DFT results

Formula, Symmetry, Case, Method, Remark, Result
alpha-quartz silica, "P3221, no. 154", "oxygen divacancy (V_O–V_O), total spin moment of 1 μB in the +3 charge state and 0 μB in the +2 charge state, with a metastable structure in the +2 charge state", DD-r2SCAN, "one charge is never the lowest (negative U); an unsure charge correction; one vibration describes it poorly; such barriers missed their lab check, and real ones can be far lower", Marcus barrier for electron capture in charge state +3 1.87 eV; classical hole capture barrier at charge +2 from the configuration coordinate diagram 1.18 eV; Marcus barrier height for hole trapping at the defect with charge +2 0.21 eV
HZO, "Pc, no. 7", "N substituting for O (N_O), O site, 2 Hf + 2 Zr neighbours at a mean 2.19 Å, net moment 1 μB at charge 0 and 0 μB at charge -1, metastable form at charge 0", HISS, "one charge is never the lowest (negative U); the host also self-traps holes; such barriers missed their lab check, and real ones can be far lower", Marcus barrier height for hole trapping at the defect with charge -1 0.13 eV
silicon, -, "S–Te defect pair (S_Si–Te_Si), total magnetic moment 1 μB for q = +1 and 0 μB for q = 0", hybrid DFT (HSE06), "depends on the cell's size; such barriers missed their lab check, and real ones can be far lower", Marcus barrier for electron capture in charge state +1 0.10 eV
beta-Ga2O3, C2/m, "S on O's site next to a vacancy of Ga, on the Ga site with 4 O neighbours at a mean 1.84 Å and the O site with 3 Ga neighbours at a mean 1.87 Å, net spin 0 μB at charge +3 and 1 μB at charge +2", HISS, "it has rearranged away from the named sites; the same atoms are lower as another defect; one charge is never the lowest (negative U); the host also self-traps holes; from an extrapolated curve; such barriers missed their lab check, and real ones can be far lower", Marcus barrier height for hole trapping at the defect with charge +2 0.75 eV
4H-silicon carbide, -, "Mg–C defect pair (Mg_Si–C_i), Si site with quasi-cubic stacking, spin magnetic moments of 1 μB in the +1 charge state and 0 μB in the 0 charge state, with the +1 state in a metastable atomic configuration", HISS, "such barriers missed their lab check, and real ones can be far lower", Marcus barrier height for hole trapping at the defect with charge 0 0.00 eV
germanium, -, "divacancy (V2) (V_Ge–V_Ge), total magnetic moment 1 μB for q = -1 and 2 μB for q = -2", DD-r2SCAN, "the spin is unsure; a lower electronic state was found; less sure for a partly filled level; depends on the cell's size; other motions may carry the capture; such barriers missed their lab check, and real ones can be far lower", Marcus barrier height for hole trapping at the defect with charge -2 0.94 eV
β-silicon nitride, -, "C–C defect pair (C_Si–C_Si), total spin moment of 0 μB in the -2 charge state and 1 μB in the -3 charge state, with a metastable structure in the -2 charge state", DFT (r2SCAN), "it has rearranged away from the named sites; one charge is never the lowest (negative U); other motions may carry the capture; the carrier changes its orbital on the way; one vibration describes it poorly; such barriers missed their lab check, and real ones can be far lower", Marcus barrier height for hole trapping at the defect with charge -3 0.09 eV
gallium nitride, -, "interstitial Ta atom (Ta_i), total magnetic moment 0 μB for q = +3 and 1 μB for q = +2", hybrid DFT (HSE06), "the same atoms are lower as another defect; such barriers missed their lab check, and real ones can be far lower", Marcus barrier for electron capture in charge state +3 0.05 eV; classical hole capture barrier at charge +2 from the configuration coordinate diagram 2.33 eV; Marcus barrier height for hole trapping at the defect with charge +2 0.98 eV
anatase (titanium dioxide), -, "Bi substituting for Ti (Bi_Ti), total magnetic moment 1 μB for q = 0 and 0 μB for q = -1", DFT (r2SCAN), "one charge is never the lowest (negative U); such barriers missed their lab check, and real ones can be far lower", Marcus barrier for electron capture in charge state 0 0.00 eV
wurtzite AlN, P63mc, "Re on Al's site, net spin 5 μB at charge -1 and 4 μB at charge -2, in a metastable form at charge -2", DD-r2SCAN, "the carrier changes its orbital on the way; such barriers missed their lab check, and real ones can be far lower", Marcus barrier for electron capture in charge state -1 0.00 eV
zinc blende SiGe, -, "Au substituting for Si (Au_Si), ordered alloy, total magnetic moment 2 μB for q = +1 and 1 μB for q = 0", hybrid DFT (HSE06), "the spin is unsure; a lower electronic state was found; such barriers missed their lab check, and real ones can be far lower", Marcus barrier for electron capture in charge state +1 1.40 eV; Marcus barrier height for hole trapping at the defect with charge 0 0.01 eV
InGaZnO4, P2/m, "Ga on Zn's site next to a vacancy of In, with its cations ordered, on the In site with 6 O neighbours at a mean 2.19 Å, net spin 2 μB at charge 0 and 1 μB at charge -1", HISS, "one charge is never the lowest (negative U); the same atoms are lower as another defect; such barriers missed their lab check, and real ones can be far lower", Marcus barrier for electron capture in charge state 0 0.24 eV; classical hole capture barrier at charge -1 from the configuration coordinate diagram 0.00 eV; Marcus barrier height for hole trapping at the defect with charge -1 0.00 eV
cubic Y2O3, Ia-3, "vacancy of Y, on the Y site with 6 O neighbours at a mean 2.28 Å, net spin 1 μB at charge 0 and 0 μB at charge -1", DD-r2SCAN, "one charge is never the lowest (negative U); the host also self-traps holes; such barriers missed their lab check, and real ones can be far lower", Marcus barrier height for hole trapping at the defect with charge -1 0.17 eV
C, Fd-3m, "N on C's site, net spin 0 μB at charge +1 and 1 μB at charge 0", HISS, "the carrier changes its orbital on the way; such barriers missed their lab check, and real ones can be far lower", Marcus barrier for electron capture in charge state +1 0.06 eV
gallium arsenide, -, "Na substituting for Ga (Na_Ga), total magnetic moment 0 μB for q = 0 and 1 μB for q = -1", HISS, "the spin is unsure; may be a broken-symmetry spin state; other motions may carry the capture; from an extrapolated curve; such barriers missed their lab check, and real ones can be far lower", Marcus barrier for electron capture in charge state 0 1.03 eV
polar orthorhombic hafnium oxide, "Pca21, no. 29", "N substituting for O (N_O), O site type: 3 × Hf at mean 2.10 Å, spin polarization 0 μB at q = +3 and 1 μB at q = +2", DD-r2SCAN, "it has rearranged away from the named sites; a lower electronic state was found; the carrier changes its orbital on the way; one vibration describes it poorly; such barriers missed their lab check, and real ones can be far lower", Marcus barrier for electron capture in charge state +3 0.26 eV; classical hole capture barrier at charge +2 from the configuration coordinate diagram 0.14 eV; Marcus barrier height for hole trapping at the defect with charge +2 0.16 eV
monoclinic ZrO2, P21/c, "Ga on Zr's site, net spin 1 μB at charge 0 and 0 μB at charge -1", HISS, "the same atoms are lower as another defect; the carrier changes its orbital on the way; the host also self-traps holes; such barriers missed their lab check, and real ones can be far lower", Marcus barrier height for hole trapping at the defect with charge -1 0.00 eV
rutile GeO2, P42/mnm, "Hg on Ge's site, net spin 2 μB at charge 0 and 1 μB at charge -1", DD-r2SCAN, "such barriers missed their lab check, and real ones can be far lower", Marcus barrier for electron capture in charge state 0 1.05 eV; classical hole capture barrier at charge -1 from the configuration coordinate diagram 0.62 eV; Marcus barrier height for hole trapping at the defect with charge -1 0.49 eV
hexagonal lanthanum oxide, -, "Ni substituting for La (Ni_La), total magnetic moment 3 μB for q = 0 and 2 μB for q = -1", DFT (r2SCAN), "the carrier changes its orbital on the way; the host also self-traps holes; such barriers missed their lab check, and real ones can be far lower", Marcus barrier height for hole trapping at the defect with charge -1 0.02 eV
HfSiO4, I41/amd, "Cu on Hf's site, net spin 4 μB at charge +1 and 3 μB at charge 0", DFT (r2SCAN), "the same atoms are lower as another defect; the spin is unsure; one charge would lose its carrier to a band; from an extrapolated curve; such barriers missed their lab check, and real ones can be far lower", Marcus barrier height for hole trapping at the defect with charge 0 0.14 eV
gallium phosphide, -, "Re substituting for Ga (Re_Ga), total magnetic moment 1 μB for q = +1 and 0 μB for q = 0", DFT (r2SCAN), "such barriers missed their lab check, and real ones can be far lower", Marcus barrier height for hole trapping at the defect with charge 0 0.03 eV